| Crystal | Symmetry | System | Method | Remark | Result |
|---|---|---|---|---|---|
| CaIn2O4 | Cmcm, #63 | - | r2SCAN+rVV10 | doubtful: it includes the strain energy of another functional's geometry | ΔHf -2.32 eV per atom |
| Hf5Mn4Ga | P4/mmm | (110) surface, 6.7 Å film | DFT (r2SCAN) | - | average distance from each atom to its closest neighbor 2.749 angstrom; slab thickness between the outermost nuclei 5.549 angstrom; shortest interatomic distance 2.696 angstrom |
| ScHfIrPd | F-43m | (110) surface, 11.5 Å film | DFT (r2SCAN) | - | average distance from each atom to its closest neighbor 2.729 angstrom; slab thickness between the outermost nuclei 9.519 angstrom; shortest interatomic distance 2.607 angstrom |
| CsRb2Ag3AsP | R3m, #160 | - | PET-OMat-S (machine-learned potential) | - | B0 17 GPa |
| TaW4S8Se2 | Cm, #8 | - | HSE06+D3(BJ) | doubtful: it includes the strain energy of another functional's geometry | ΔHf -0.97 eV per atom |
| Al2BAs3 | Imm2 | (010) surface, 11.4 Å film | PBEsol+D3(BJ) | - | IP 4.62 eV |
| RuSn | Cmmm | - | DFT-PBEsol | - | mean density of states in a window of roughly ±0.4 eV centred on EF 1.221 states/eV per atom; degree of spin polarisation around EF -10.69 %; largest on-site spin moment 0.403 μB |
| Y3PtAuAgIn3 | P3, #143 | neutral Y self-interstitial (Y_i), 27-atom cell | hybrid DFT (HSE06) | - | mean density of states in a window of roughly ±0.4 eV centred on EF 0.344 states/eV per atom |
| Ru3PtPd2Si3 | Pm, #6 | Zn-for-Pt substitution (Zn_Pt), 1 in 4 | hybrid DFT (HSE06) | doubtful: it includes the strain energy of another functional's geometry | ΔE_sub 1.08 eV |
| 4H-CdBr2 | - | 2D sheet, 4 layers | mTASK | - | electron effective mass m* 0.47 m0 |
| In2Ga2N3As(11-20) surface | R3m, #160 | 5.3 Å film | DFT-PBEsol | - | surface energy 0.98 J/m² |
| Ca5LaN4(100) surface | C2/m, #12 | 7.6 Å film | v2-sregTM | - | theoretical VBM–CBM gap 0.00 eV |
| SnGe4Si(010) surface | Cm, #8 | 6.1 Å film, hydrogen-capped | DFT-PBEsol | - | electron affinity χ 3.37 eV |
| LaCoC2 | Amm2 | - | DFT (LDA) | - | mean density of states in a window of roughly ±0.2 eV centred on EF 0.395 states/eV per atom; average Fermi velocity 1.923 10⁵ m/s |
| half-Heusler ScNiSb | - | - | revTPSS | - | theoretical occupied-unoccupied gap 0.199 eV |
| HfS(110) surface | I4_1md, #109 | 11.9 Å film | SevenNet-0 (machine-learned potential) | - | surface energy 0.89 J/m² |
| YTlGeBr6 | - | thin (11-20)-oriented layer, about 14 Å thick (on the ordered crystal's own axes), with Cl for the outermost Br | HISS | - | theoretical minimum direct band gap 4.486 eV |
| MoReSn2S8 | P1, #1 | Sb-for-Sn substitution (Sb_Sn) (site 1 of 2), 1 in 6 | OFR2 | doubtful: it includes the strain energy of another functional's geometry | ΔE_sub 0.53 eV |
| Fe3RhSb8 | P2/m | neutral Fe vacancy (site 1 of 2), 24-atom cell | DFT-PBEsol | - | mean density of states in a window of roughly ±0.4 eV centred on EF 0.572 states/eV per atom; degree of spin polarisation around EF 1.72 %; total spin magnetic moment of the cell 1.376 μB; largest on-site spin moment 0.563 μB |
| GaGeSe | R-3m, #166 | 2D sheet, 2 layers | r2SCAN+rVV10 | - | theoretical VBM–CBM gap 0.84 eV |
| Ca2ScAg3 | P4/mmm, #123 | Cd-for-Ag substitution (Cd_Ag) (14-fold site), 1 in 12 | DFT (LDA) | doubtful: it includes the strain energy of another functional's geometry | ΔE_sub 0.02 eV |
| TiTaWRu(110) surface | P4mm, #99 | 8.9 Å film | DFT (r2SCAN) | - | surface energy 2.96 J/m² |
| Ca2Cu8Al15Pb | C2 | - | DFT (r2SCAN) | - | mean density of states in a window of roughly ±0.4 eV centred on EF 0.233 states/eV per atom |
| NbW2Mo(110) surface | F-43m, #216 | 9.0 Å film | HSE12 | doubtful | mean density of states in a window of roughly ±0.2 eV centred on EF 0.469 states/eV per atom |